First-principles data

Sc4C3 in I-43d, Zr on Sc's site, in the growth that favours it most / r2SCAN with HSE06 band edges (remark: further charges may be stable) / formation energy with the Fermi level at midgap 0.88 eV